Computed values

| compound | space group | theory | result |
|---|---|---|---|
| cadmium mercury zinc selenide (Cd2HgZnSe4) | Pmm2 | DFT-PBEsol | G_Hill 17.47 GPa; Young's modulus (Voigt–Reuss–Hill average) 47.34 GPa; Poisson's ratio νH in the Hill approximation 0.355; longitudinal sound velocity vl (polycrystalline) 3.521 km s⁻¹; speed of sound (shear waves, polycrystal) 1.669 km s⁻¹; Debye temperature derived from elastic moduli 187.1 K |
| cesium bismuth fluoride (CsBiF4) | P4/mmm | DFT-PBEsol | G_Hill 25.51 GPa; Young's modulus (Voigt–Reuss–Hill average) 66.84 GPa; single-crystal elastic constant C11 109.2 GPa; single-crystal elastic constant C12 39.26 GPa; single-crystal elastic constant C13 32.92 GPa |
| cesium yttrium telluride (CsYTe2) | P6_3/mmc | PET-MAD-S 1.6 (machine-learned potential) | G_Hill 17.70 GPa; Young's modulus (Voigt–Reuss–Hill average) 44.01 GPa; single-crystal elastic constant C11 49.32 GPa; single-crystal elastic constant C12 15.78 GPa; single-crystal elastic constant C13 18.29 GPa; single-crystal elastic constant C33 54.23 GPa |
| SrNb2O6 | C2/m | DFT-PBEsol | G_Hill 45.89 GPa; Young's modulus (Voigt–Reuss–Hill average) 118.5 GPa; highest Γ-point phonon frequency of the simulation cell 843.2 cm^-1; Poisson's ratio νH in the Hill approximation 0.292; longitudinal sound velocity vl (polycrystalline) 5.768 km s⁻¹; speed of sound (shear waves, polycrystal) 3.128 km s⁻¹ |
| TiTaWGa | F-43m | PET-MAD-S 1.6 (machine-learned potential) | G_Hill 52.71 GPa; Young's modulus (Voigt–Reuss–Hill average) 143.3 GPa; single-crystal elastic constant C11 198.1 GPa; single-crystal elastic constant C12 154.6 GPa; single-crystal elastic constant C44 93.96 GPa; Poisson's ratio νH in the Hill approximation 0.359 |
| Al2 Ga1 Ge2 Ir1 Sc3 | Amm2 | PET-OMat-S (machine-learned potential) | G_Hill 66.33 GPa; Young's modulus (Voigt–Reuss–Hill average) 163.6 GPa; Poisson's ratio νH in the Hill approximation 0.234; longitudinal sound velocity vl (polycrystalline) 5.542 km s⁻¹; speed of sound (shear waves, polycrystal) 3.268 km s⁻¹; Debye temperature derived from elastic moduli 413.6 K |
| Pb5SnSe3Te3 | P3m1 | DFT-PBEsol | G_Hill 28.65 GPa; Young's modulus (Voigt–Reuss–Hill average) 71.92 GPa; single-crystal elastic constant C11 85.57 GPa; single-crystal elastic constant C12 23.29 GPa; single-crystal elastic constant C13 38.19 GPa |
| calcium ruthenium sulfide (CaRu2S6) | P-31m | DFT-r2SCAN | G_Hill 62.42 GPa; Young's modulus (Voigt–Reuss–Hill average) 155.6 GPa; single-crystal elastic constant C11 194.0 GPa; single-crystal elastic constant C12 85.99 GPa; single-crystal elastic constant C13 60.72 GPa; single-crystal elastic constant C33 137.5 GPa |
| Al6 As5 Sb1 | P-4m2 | PET-OMAD-S (machine-learned potential) | G_Hill 34.29 GPa; Young's modulus (Voigt–Reuss–Hill average) 87.14 GPa; single-crystal elastic constant C11 114.5 GPa; single-crystal elastic constant C12 26.96 GPa; single-crystal elastic constant C13 48.26 GPa; single-crystal elastic constant C33 94.39 GPa |
| Al1 As1 Ga3 P2 Sb1 | Pmm2 | DFT-PBEsol | G_Hill 42.36 GPa; Young's modulus (Voigt–Reuss–Hill average) 106.1 GPa; highest Γ-point phonon frequency of the simulation cell 397.8 cm^-1; Ga3AlAsSb3–Ga3AlAsP3 mixing energy (Pmm2 endmembers as reference) 26.74 meV atom⁻¹; Poisson's ratio νH in the Hill approximation 0.253; Vickers hardness (empirical model) 6.396 GPa |
| As2 In5 P1 Sb2 | Imm2 | DFT-PBEsol | G_Hill 24.60 GPa; Young's modulus (Voigt–Reuss–Hill average) 63.61 GPa; Poisson's ratio νH in the Hill approximation 0.293; Vickers hardness (empirical model) 3.714 GPa; longitudinal sound velocity vl (polycrystalline) 3.899 km s⁻¹; speed of sound (shear waves, polycrystal) 2.109 km s⁻¹ |
| intermetallic Au3CuAg2 | C2/m | PET-MAD-S 1.6 (machine-learned potential) | G_Hill 29.52 GPa; Young's modulus (Voigt–Reuss–Hill average) 81.49 GPa; highest Γ-point phonon frequency of the simulation cell 170.6 cm^-1; AuCu–AuAg mixing energy (P4/mmm endmembers as reference) 33.95 meV atom⁻¹; Poisson's ratio νH in the Hill approximation 0.380; longitudinal sound velocity vl (polycrystalline) 3.244 km s⁻¹ |
| barium zinc silicide (BaZn4Si3) | P4/mmm | PET-OMat-S (machine-learned potential) | G_Hill 42.20 GPa; Young's modulus (Voigt–Reuss–Hill average) 103.8 GPa; single-crystal elastic constant C11 110.7 GPa; single-crystal elastic constant C12 42.80 GPa; single-crystal elastic constant C13 37.87 GPa; single-crystal elastic constant C33 117.6 GPa |
| Cd1 Hg1 Se1 Te3 Zn2 | Cm | Stillinger-Weber (force field) | G_Hill 20.82 GPa; Young's modulus (Voigt–Reuss–Hill average) 55.18 GPa; highest Γ-point phonon frequency of the simulation cell 289.7 cm^-1; CdHg3SeTe3–CdZn3SeTe3 mixing energy (R3m endmembers as reference) 4.395 meV atom⁻¹; Poisson's ratio νH in the Hill approximation 0.325; longitudinal sound velocity vl (polycrystalline) 3.547 km s⁻¹ |
| intermetallic FeAlGa | Fdd2 | DFT-PBEsol | G_Hill 89.31 GPa; Young's modulus (Voigt–Reuss–Hill average) 225.7 GPa; highest Γ-point phonon frequency of the simulation cell 413.1 cm^-1; FeAl2–FeGa2 mixing energy (Fddd endmembers as reference) -25.72 meV atom⁻¹; Poisson's ratio νH in the Hill approximation 0.264; longitudinal sound velocity vl (polycrystalline) 6.429 km s⁻¹ |
| intermetallic Hf2CrMn3 | R-3m | MACE-MPA-0 (machine-learned potential) | G_Hill 57.85 GPa; Young's modulus (Voigt–Reuss–Hill average) 157.0 GPa; single-crystal elastic constant C11 279.5 GPa; single-crystal elastic constant C12 142.8 GPa; single-crystal elastic constant C13 135.6 GPa; single-crystal elastic constant C33 256.9 GPa |
| BeHgMgSe3 | Imm2 | PET-OMat-S (machine-learned potential) | G_Hill 19.85 GPa; Young's modulus (Voigt–Reuss–Hill average) 52.76 GPa; Poisson's ratio νH in the Hill approximation 0.329; longitudinal sound velocity vl (polycrystalline) 3.833 km s⁻¹; speed of sound (shear waves, polycrystal) 1.934 km s⁻¹; Debye temperature derived from elastic moduli 222.1 K |
| lutetium zinc indium oxide (LuZn3InO6) | R3m | SevenNet-l3i5+D3(BJ) (machine-learned potential) | G_Hill 44.08 GPa; Young's modulus (Voigt–Reuss–Hill average) 119.4 GPa; single-crystal elastic constant C11 223.0 GPa; single-crystal elastic constant C12 147.6 GPa; single-crystal elastic constant C13 78.41 GPa; single-crystal elastic constant C33 197.8 GPa |
| Be1 Ge1 Sb2 | I-42d | PET-OMAD-S (machine-learned potential) | G_Hill 32.55 GPa; Young's modulus (Voigt–Reuss–Hill average) 81.28 GPa; single-crystal elastic constant C11 83.11 GPa; single-crystal elastic constant C12 39.29 GPa; single-crystal elastic constant C13 38.45 GPa; single-crystal elastic constant C33 86.52 GPa |
| Cd2 Pb1 S2 Se2 | Fmm2 | PET-OMAD-S (machine-learned potential) | G_Hill 12.18 GPa; Young's modulus (Voigt–Reuss–Hill average) 31.58 GPa; Poisson's ratio νH in the Hill approximation 0.296; longitudinal sound velocity vl (polycrystalline) 2.728 km s⁻¹; speed of sound (shear waves, polycrystal) 1.468 km s⁻¹; Debye temperature derived from elastic moduli 161.8 K |
| C4 N2 Ti1 V5 | C2 | PET-OMAD-S (machine-learned potential) | G_Hill 172.1 GPa; Young's modulus (Voigt–Reuss–Hill average) 426.8 GPa; highest Γ-point phonon frequency of the simulation cell 706.0 cm^-1; Ti3C2N–V3C2N mixing energy (Immm endmembers as reference) 4.012 meV atom⁻¹; Poisson's ratio νH in the Hill approximation 0.240; longitudinal sound velocity vl (polycrystalline) 9.202 km s⁻¹ |
| intermetallic Mg2Y2LuIn | P-3m1 | MACE-MPA-0 (machine-learned potential) | G_Hill 27.55 GPa; Young's modulus (Voigt–Reuss–Hill average) 69.94 GPa; single-crystal elastic constant C11 99.14 GPa; single-crystal elastic constant C12 30.55 GPa; single-crystal elastic constant C13 21.29 GPa; single-crystal elastic constant C33 110.7 GPa |
| Cs2CdZnF6 | Fm-3m | GAM | G_Hill 27.58 GPa; Young's modulus (Voigt–Reuss–Hill average) 71.61 GPa; single-crystal elastic constant C11 91.14 GPa; single-crystal elastic constant C12 43.10 GPa; single-crystal elastic constant C44 30.25 GPa; highest Γ-point phonon frequency of the simulation cell 415.3 cm^-1 |
| gadolinium orthogallate | R3c | MACE-MPA-0 (machine-learned potential) | G_Hill 59.61 GPa; Young's modulus (Voigt–Reuss–Hill average) 153.6 GPa; highest Γ-point phonon frequency of the simulation cell 664.5 cm^-1; Poisson's ratio νH in the Hill approximation 0.288; longitudinal sound velocity vl (polycrystalline) 5.058 km s⁻¹; speed of sound (shear waves, polycrystal) 2.758 km s⁻¹ |
| Cs4TeSe | P4/mmm | PET-OMAD-S (machine-learned potential) | G_Hill 4.04 GPa; Young's modulus (Voigt–Reuss–Hill average) 10.92 GPa; single-crystal elastic constant C11 17.03 GPa; single-crystal elastic constant C12 11.03 GPa; single-crystal elastic constant C13 8.49 GPa; single-crystal elastic constant C33 20.05 GPa |
| intermetallic Ni2CuIn | P4/mmm | PET-OMat-S (machine-learned potential) | G_Hill 62.18 GPa; Young's modulus (Voigt–Reuss–Hill average) 162.7 GPa; single-crystal elastic constant C11 206.8 GPa; single-crystal elastic constant C12 97.46 GPa; single-crystal elastic constant C13 119.8 GPa; single-crystal elastic constant C33 186.7 GPa |
| Cs3RbAuI2Cl | Pm | DFT-PBEsol | G_Hill 5.14 GPa; Young's modulus (Voigt–Reuss–Hill average) 13.34 GPa; highest Γ-point phonon frequency of the simulation cell 103.8 cm^-1; Rb4AuI2Cl–Cs4AuI2Cl mixing energy (P2/m endmembers as reference) 2.963 meV atom⁻¹; Poisson's ratio νH in the Hill approximation 0.298; longitudinal sound velocity vl (polycrystalline) 2.051 km s⁻¹ |
| Zr2CO | Pmma | SevenNet-0 (machine-learned potential) | G_Hill 69.97 GPa; Young's modulus (Voigt–Reuss–Hill average) 183.7 GPa; Poisson's ratio νH in the Hill approximation 0.312; longitudinal sound velocity vl (polycrystalline) 6.140 km s⁻¹; speed of sound (shear waves, polycrystal) 3.207 km s⁻¹; Debye temperature derived from elastic moduli 456.1 K |
| As1 Mg1 Na1 O4 | I-4 | PET-OMat-S+D3(BJ) (machine-learned potential) | G_Hill 17.68 GPa; Young's modulus (Voigt–Reuss–Hill average) 47.16 GPa; single-crystal elastic constant C11 79.25 GPa; single-crystal elastic constant C12 35.62 GPa; single-crystal elastic constant C13 38.61 GPa; single-crystal elastic constant C33 51.20 GPa |
| zirconium titanium niobium nitride (Zr3Ti2NbN6) | P3m1 | MACE-MPA-0 (machine-learned potential) | G_Hill 120.7 GPa; Young's modulus (Voigt–Reuss–Hill average) 314.1 GPa; single-crystal elastic constant C11 414.2 GPa; single-crystal elastic constant C12 169.9 GPa; single-crystal elastic constant C13 203.8 GPa; single-crystal elastic constant C33 385.8 GPa |
| Ge1 Hg1 Sb2 | R-3m | PET-OMat-S (machine-learned potential) | G_Hill 14.86 GPa; Young's modulus (Voigt–Reuss–Hill average) 40.86 GPa; single-crystal elastic constant C11 85.90 GPa; single-crystal elastic constant C12 43.86 GPa; single-crystal elastic constant C13 38.93 GPa; single-crystal elastic constant C33 75.74 GPa |
| BaGeF4 | Amm2 | DFT-PBEsol | G_Hill 13.78 GPa; Young's modulus (Voigt–Reuss–Hill average) 37.34 GPa; Poisson's ratio νH in the Hill approximation 0.355; longitudinal sound velocity vl (polycrystalline) 3.717 km s⁻¹; speed of sound (shear waves, polycrystal) 1.761 km s⁻¹ |